Q: What does r2SCAN meta-GGA give for the (110) surface of AgMg2InS4 in I-42m (ending in AgInS2 over Mg2S2, from the bulk band edges)?
A: The electron affinity is 4.21 eV.

Task: estimate the r2SCAN meta-GGA result for an InBa3Cl3F6(10-10) slab in P6_3/m (outermost layer Cl, subsurface Ba and 2 F).
Answer: calculated gap at face 4.87 eV

Q: What does HSE06 hybrid DFT give for the In–N complex (In_Ga–N_i) in wurtzite GaN in P6_3mc (remark: In_Ga–N_i(-1) is lower with its parts further apart)?
A: The net spin moment (charge -1) is 0 μB.

Task: estimate the HSE06 hybrid DFT result for the (11-1) surface of SrV(AsO4)2 in C2/m (ending in O over Sr, from the bulk band edges).
Answer: electron affinity 3.96 eV